Calculated properties

| Formula | Space group | System | Method | Remark | Core-level Ag 3d binding-energy shift (relative to Ag on Cd's site at charge -1) [eV] | Initial-state part of the Ag 3d shift (relative to Ag on Cd's site at charge -1) [eV] | Final-state (screening) part of the Ag 3d shift (relative to Ag on Cd's site at charge -1) [eV] |
|---|---|---|---|---|---|---|---|
| zincblende cadmium telluride | No. 216 | defect pair of an Ag-for-Cd substitution and an In-for-Cd substitution, charge 0, atom: Ag with 4 Te at 2.78 to 2.82 Å, part of the defect | r2SCAN ΔSCF | such values missed their lab check, which had only other elements | 0.32 | 0.33 | -0.01 |